First-principles data

According to RPBE, silver substituted for aluminum at the (101)[010] symmetrical tilt grain boundary in theta-CuAl2 (A = 0.92 nm² per solute) (remark: not checked against measurements; a lower structure of the clean boundary exists) has an impurity segregation energy at the most favourable site with respect to a substitutional lattice site in bulk CuAl2 (negative = exothermic) of -0.28 eV.